- Sc3Pd2 (space group P4/mmm), (101)-oriented surface, d_slab = 12.8 Å: DFT-HSE06 average DOS within approximately ±0.2 eV of the Fermi level 0.706 states/eV per atom